crystal  space group  case  theory  remark  result
Ga3PAs2  Cc  +1.5% biaxial strain in the (010) plane  DFT-LDA  -  hole mass (harmonic mean over directions) 0.101 m_e; energy relative to the unstrained cell 4.999 meV/atom; mean in-plane stress, positive in tension 2.478 GPa
aluminum phosphate  #82  -  PBE+D3(BJ)  doubtful  hole mass (harmonic mean over directions) 7.313 m_e
ordered MoSeTe<sub>0.25</sub>S<sub>0.75</sub>  #8  [100] axis strained by +3%, remaining dimensions unchanged  PBE+D3(BJ)  -  hole mass (harmonic mean over directions) 1.138 m_e; energy relative to the unstrained cell 2.845 meV/atom; uniaxial stress, positive in tension 1.401 GPa
In<sub>2</sub>ZnSiO<sub>6</sub>  #148  under biaxial strain of +2% in the (0001) plane  DFT (PBE)  doubtful  hole mass (harmonic mean over directions) 2.117 m_e
tin tetrachloride  #13  -  PBE+D3(BJ)  doubtful  hole mass (harmonic mean over directions) 2.018 m_e
ordered Na<sub>0.75</sub>Rb<sub>0.25</sub>F  #221  -  MS2  doubtful  hole mass (harmonic mean over directions) 1.711 m_e
MgGeO<sub>2</sub>  #99  -  revTPSS  doubtful  hole mass (harmonic mean over directions) 1.568 m_e
ordered BiSbS<sub>1.5</sub>Se<sub>1.5</sub>  #160  +1% [1-100] uniaxial strain  PBE+D3(BJ)  -  hole mass (harmonic mean over directions) 0.373 m_e; energy relative to the unstrained cell 0.516 meV/atom; uniaxial stress, positive in tension 0.655 GPa
Al<sub>2</sub>GaN<sub>3</sub>  #156  +1% [0001] uniaxial strain  r2SCAN+D3(BJ)  doubtful  hole mass (harmonic mean over directions) 0.580 m_e
ordered LiTa<sub>0.5</sub>Nb<sub>0.5</sub>O<sub>3</sub>  #148  at 8 gigapascals  DFT (PBE)  doubtful: the k-points may have missed a band edge, or a crossing of bands  hole mass (harmonic mean over directions) 1.664 m_e
Ga<sub>2</sub>B<sub>2</sub>N<sub>3</sub>As  #25  at 6 gigapascals  DFT-LDA  doubtful  hole mass (harmonic mean over directions) 1.078 m_e
Y<sub>2</sub>La<sub>4</sub>O<sub>9</sub>  #12  at 5 gigapascals  DFT (PBEsol)  doubtful  hole mass (harmonic mean over directions) 1.620 m_e